CdZn4S5 (I-4m2, No. 119)
functional: PET-OMAD-S (machine-learned potential)
remark: without LO-TO splitting
top optical phonon: 328 cm-1